First-principles data

amorphous HfO2 with 6.7×10¹⁴ OH/cm², reaction [C6H6O3P]* + HfCl4 → Cl* + [C6H6O3P]HfCl3* at a full inhibitor layer of phenylphosphonic acid (bound by PhPO3H2 + OH* → PC6H5O3* + H* + H2O; 3.3 per nm²), 10 Pa gas pressure, 1.19 nm² cell; transition-state theory on ωB97M-V//r2SCAN+rVV10 (remark: not checked against measurements; from a constrained structure, not a true saddle; in the adsorbed product the ligand only bridges to the surface; one patch of a glass that a learned potential made; the top may be a constrained point on the way into the layer; the top of the way in, as none of the reaction's own was located; with estimated vibrations); log10(k_−1/s⁻¹) for the reverse step at 250 °C 4.6